Simulation summary

Within rVV10, monoclinic HfNb$_{2}$Se$_{5}$Te (Cm, no. 8) is found to have a formation energy of -0.85 eV atom⁻¹. Within r2SCAN, monoclinic LiS$_{8}$ (C2, no. 5) is found to have a formation energy of -0.14 eV atom⁻¹.